Calculated properties

We ran r²SCAN on the Hf-Ti-Pd-Cu compound HfTiPdCu [#99] and found that its mean imaginary part of the interband dielectric function from 800 to 2500 nm is 37.